When a-In-Ga-O (In:Ga = 1:5) containing an O_i defect (at a site where it rests at charge 0 as a peroxide ion, with O bonded to Ga at 1.94 Å, Ga at 1.95 Å, and O bonded to Ga at 1.94 Å, Fermi level at the conduction band minimum, against ½O2) is calculated with DD-PBE0 (remark: a learned potential made the glass; not checked against measurements, and a related check on crystals missed; one site in one model; includes a lasting rearrangement of the glass), the formation energy (charge -2) is -2.31 eV.

When the reaction O-H* + WF6 → O-WF5* + HF at a full inhibitor layer of acetic acid (bound by AcOH + OH* → C2H3O2* + H2O; 5.4 per nm²) on amorphous Al2O3 with 7.2 OH per nm² (1.11 nm² cell) is calculated with rev-vdW-DF2//r²SCAN+rVV10 (remark: not checked against measurements; one patch of a glass that a learned potential made; the reference layer relaxed to a lower form; the slab has a lower form), the reaction energy (from the separated reactants to the separated products) is 1.41 eV.

We ran DFT (r2SCAN) on a Ga atom (bonded to 4 O; 3.25 Å from the defect) at interstitial H (charge -1; as a hydroxyl; nearest metals Zn at 2.5 Å, Ga at 2.5 Å, Ga at 2.6 Å, Ga at 2.8 Å and Ga at 3.2 Å) in amorphous indium gallium zinc oxide with an atomic ratio of In:Ga:Zn = 2:3:1 (remark: such values missed their lab check; a learned potential made the glass; metals trap two of the electrons, and in HSE06 such forms are almost never as stable as charge +1) and found that its quadrupole coupling C_Q of ⁷¹Ga is -17.6 MHz and its field-gradient asymmetry η is 0.53.

When the transition state of the gas-phase abstraction Ru(cymene)(tmm) + CH3 → Ru(cyclo[C(C(CH3)2)CHCHC(CH3)CHCH])(tmm) + CH4 (doublet path; cymene: p-cymene, tmm: trimethylenemethane) is calculated with ωB97X-D3(BJ), the C-H distance (breaking bond) is 1.28 Å, the C-H Mayer bond order (breaking bond) is 0.51, the C-H distance (forming bond) is 1.42 Å and the C-H Mayer bond order (forming bond) is 0.53.

When a substitutional Nb impurity in c-elemental silicon (ground-state structure at each charge state q) is calculated with DD-r²SCAN, the transition level above valence band (+1/0) is 0.34 eV, the pressure coefficient of the transition level's height above the valence band (+1/0) is 59 meV/GPa and the pressure coefficient of the transition level's depth below the conduction band (+1/0) is -76 meV/GPa. In the lab, Si (Fd-3m) shows a defect level below the conduction band of 0.62 eV (for Nb, donor, Nb implanted, junction space-charge techniques).

When the ledge along [001] on the (110)-oriented surface of metallic silver [Fm-3m, cubic] (unreconstructed monatomic step, vicinal (650) surface, terrace width 15.8 Å, Ag atom with coordination number 9 (cutoff 3.44 Å)) is calculated with DFT (PBEsol), the outward displacement from the bulk site (normal to the vicinal surface) is -0.01 Å, the mean change in its bond lengths from the bulk is -0.6 % and the centre of its occupied d states (relative to the Fermi level) is -4.15 eV.

We ran DFT (r2SCAN) on a self-supporting film (orientation (111), thickness 1.11 nm) of iridium [Fm-3m, cubic] (slab of 5 atomic layers, ordered N adlayer (7.8 atoms/nm²) on the top surface, 300 K, transport along [10-1], projected onto atomic spheres) (remark: the adsorbed layer is unstable against desorbing as molecules) and found that its share of the ballistic conductance (on the adsorbed N) is 1.6 %, its share of the ballistic conductance (layer 1 from the top) is 15.9 %, its share of the ballistic conductance (layer 2 from the top) is 20.8 %, its share of the ballistic conductance (layer 3 from the top) is 16.7 %, its share of the ballistic conductance (layer 4 from the top) is 20.1 % and its share of the ballistic conductance (layer 5 from the top) is 24.9 %.

When B on Ga's site next to a vacancy of Ga in zinc-blende GaAs [F-43m] (charge -3, Cs symmetry, local vibrational mode: the 2nd highest of 3) is calculated with DFT (r2SCAN), the isotope shift of the harmonic wavenumber (¹⁰B in place of ¹¹B at the defect's B) is 21.3 cm-1.

We ran PBEsol ΔSCF on r²SCAN geometries on an O atom (bonded to 1 H at 0.97 Å, 1 Ti at 2.00 Å and 1 Hf at 2.39 Å; bonded to the added H; 2.1 Å into the amorphous HfO2 from the electrode's outer plane) at interstitial H (2.4 Å into the amorphous HfO2 from the electrode's outer plane) in a stack of amorphous HfO₂ layer between (001)-oriented TiN electrodes with an additional 5.2 oxygen atoms per square nanometre (remark: atoms' shifts narrowly missed their lab check; one small model of the interface; the stack has a lower, rebuilt form) and found that its core-level O 1s binding-energy shift (relative to the same atom without the defect) is 1.55 eV, its initial-state part of the O 1s shift (relative to the same atom without the defect) is 0.57 eV and its final-state (screening) part of the O 1s shift (relative to the same atom without the defect) is 0.98 eV.

When single In atom on defective monolayer h-BN (divacancy, free-standing) (at the site where it adsorbs) is calculated with r²SCAN+rVV10 (remark: this method missed its lab check), the distance from the sheet's mid-plane is 1.25 Å.

We ran hybrid DFT (HSE06) on a substitutional Mo impurity in carbon [Fd-3m, cubic] (net magnetization 1 μB (q = +1), 2 μB (q = 0)) and found that its transition level above valence band (+1/0) is 0.79 eV and its transition level below conduction band (+1/0) is 4.51 eV.

We ran PBEsol on r²SCAN+rVV10 geometries on an unsupported ultrathin film of rutile-phase GeO₂ (P42/mnm) consisting of 5 cation planes parallel to (100) (pristine surface) (remark: not checked against measurements) and found that its surface energy (mean of both faces) is 1.03 J/m², its energy relative to the bulk rutile (P42/mnm) phase is 326.9 meV per cation and its magnitude of the difference between its faces' vacuum levels is 0.00 eV.

When a Zn atom (bonded to 4 O; 3.05 Å from the defect) at interstitial H (charge +1; as a hydroxyl; nearest metals Zn at 2.2 Å, Zn at 2.5 Å, Zn at 2.5 Å, In at 2.7 Å and Zn at 3.1 Å) in amorphous indium gallium zinc oxide with an atomic ratio of In:Ga:Zn = 1:1:2 is calculated with DFT (r2SCAN) (remark: not checked against measurements; a learned potential made the glass; without the cell's charged background, about 0.2 eV higher per unit of positive charge; with the core hole its sign may differ), the initial-state Zn 1s binding-energy shift (relative to its element's mean in the defect-free film) is -0.47 eV and the initial-state Zn 1s binding-energy shift (relative to the same atom without the defect) is 0.13 eV.

We ran RPBE on a Si dangling bond (backed by two Si and one Ge, a centre of the Pb family) near the interface of SiO₂ on fully strained Si₀.₇₅Ge₀.₂₅(001) (a∥ = a_Si) (0.9 Å into the Si0.75Ge0.25 from interface 1, total charge 0, reaction: Si-H + H2O → Si-OH + H2) (remark: one path at one site in one model; an end point may not be fully relaxed; not checked against measurements) and found that its reverse barrier is 1.72 eV.

We ran ωB97X-D3(BJ) on gaseous AlMe(OH)2 (name: dihydroxo(methyl)aluminium) and found that its Al-C distance is 1.940 Å, its Al-O distance (center to ligand) is 1.699 Å, its smallest C-Al-O angle is 120 degrees, its largest C-Al-O angle is 124 degrees and its O-Al-O angle is 117 degrees.

When an m-Hf₀.₅Zr₀.₅O₂ (010) slab in vacuum (P21/c, 6 cation layers) (Hf/Zr alternating plane by plane, after adsorption of 2 NH₃ per side per 27 Å² cell) is calculated with r²SCAN on r²SCAN+rVV10 geometries (remark: not checked against measurements), the surface energy (mean of both faces, relative to the crystal and free NH3 at 0 K) is 0.70 J/m², the energy relative to the bulk monoclinic (P21/c) phase and free NH3 at 0 K is 193.2 meV per cation and the energy change from the bare film (per NH3 taken up, negative if favorable) is -0.635 eV.